Simulation summary

DFT-r2SCAN run on ytterbium copper germanide Yb2CuGe6 in Amm2, orthorhombic finished: absorption of a small sphere in water (400 to 700 nm) = 14 μm²/μm³, absorption of a small sphere in water (700 to 1350 nm) = 3.7 μm²/μm³
DFT-r2SCAN run on CuBO2 in I-42d, tetragonal finished: hole mass (in the ab plane) = 6.6 m_e